Within rev-vdW-DF2, *Ir(CH2CHCH2)3 → *Ir(CH2CHCH2)2(CH2CHCH) + *H on CO*-precovered Ir(111), 5.6 CO* nm⁻² (1.61 nm² cell) (remark: this method missed its lab check on clean surfaces' barriers; the barrier may be too high, as the path starts above the reactants' lowest state; any barrier to entering the layer is left out) is found to have a transition-state energy relative to the gas-phase reactant of -0.47 eV.

Within r2SCAN+rVV10, the reaction Si-N + HCl → Si-Cl + H-N of one molecule with one Si-N bond in silicon-rich hydrogenated amorphous silicon nitride (SiN:H) with 13% H (modelled as Si52N56H16) (at one 1.78 Å bond picked for a low transition state, with the attacked Si bonded to 3 N and 1 Si, and the leaving N to 3 Si at angles of 103° and 113° to the bond) (remark: barely checked against measurements; the glass is a bond-switching model; probably about 0.2 eV too low, to judge by coupled cluster on molecules; the attacked bond doesn't fully break) is found to have an E(TS) − E(free molecule) − E(empty glass) of -0.28 eV and a barrier to reaction from the molecule's energetically most favourable state beside the bond of 0.15 eV.

Within r2SCAN+rVV10 + harmonic transition-state theory on rescaled rev-vdW-DF2 geometries and vibrations, H migration toward the Si-terminated (021) face of ZrSi2 from below (axes c < a < b, the most weakly bound atom of an adsorbed layer of 9.8 H atoms/nm² (6 per cell), with the others left on the surface, from its most stable site 2.58 to 5.16 Å deep to that up to 2.58 Å deep, no tunneling) (remark: not checked against measurements) is found to have a log10 of the rate coefficient in 1/s at 200 °C of 10.2, a log10 of the rate coefficient in 1/s at 300 °C of 10.8 and a log10 of the rate coefficient in 1/s at 400 °C of 11.1.

Pd on Ti's site in TiSi (Pnma) (rich limits set by the pure elements or spontaneous vacancies, ignoring other compounds) was studied in PBEsol on r2SCAN geometries (remark: not checked against measurements), where its defect formation energy of dissolved Pd, Ti-rich chemical potentials, bulk Pd reference equals 1.83 eV and its defect formation energy of dissolved Pd, Si-rich chemical potentials, bulk Pd reference equals 0.12 eV.

Ca at the Hf position (CaHf) in HfZrO4 (P2_1) (an ordered alloy) was studied in r2SCAN with HSE06 band edges + a polaron self-interaction correction (remark: a charge may not be stable; such peaks were too low in GaN), where its emission peak energy for radiative electron capture in charge state -1 equals 3.51 eV.

Mg at the Si position (MgSi) in 3C-SiC (net spin 3 μB at charge +1 and 2 μB at charge 0) was studied in HSE06 + one-dimensional multiphonon theory (remark: from an extrapolated curve; such values missed their lab check badly, and real capture can be far faster), where its hole trapping cross-section at 300 K, direct multiphonon mechanism, trap charge 0 before capture equals 5.2e-15 cm², its hole trapping cross-section at 150 K, direct multiphonon mechanism, trap charge 0 before capture equals 7.1e-15 cm², its hole trapping cross-section at 450 K, direct multiphonon mechanism, trap charge 0 before capture equals 4.4e-15 cm², its hole trapping coefficient at 300 K via direct multiphonon emission, trap charge state 0 prior to capture equals 4.6e-08 cm³/s and its thermal activation energy of σ_p near 300 K, hole capture by the defect in charge state 0 equals -0.01 eV.

anatase TiO2 with 4 P for Ti and 1 Ti vacancy in 16 formula units (lowest arrangement found, stress-free, space group P1, the ideal anatase cell's axes a ≤ b, single domain at 0 K and fixed strain) was studied in DFT (PBEsol) (remark: the same calculation in r2SCAN+rVV10 missed its lab check), where its effective dielectric constant along the a axis over a ±1 MV/cm field range equals 33.7, its P(1 MV/cm) − P(0) along a in the stiffer sense equals 2.77 μC cm⁻², its energy storage density at 1 MV/cm along the a axis, in the stiffer sense equals 1.33 J/cm³, its induced polarization along the a axis at 1 MV/cm for the softer field polarity equals 3.03 μC cm⁻² and its energy storage density at 1 MV/cm along the a axis, in the softer sense equals 1.49 J/cm³.

Within r2SCAN meta-GGA, interstitially incorporated Sb in H-containing amorphous SiBCN (8% H) (charge 0, mean over cells' lowest sites) (remark: not checked against measurements; the glass is a bond-switching model; the guest binds to a flaw of the glass in some cells; the glass settled further in some cells; an electronic state is unsure) is found to have an incorporation energy with respect to bulk Sb of 1.10 eV and a solution energy relative to a free Sb atom of -1.44 eV.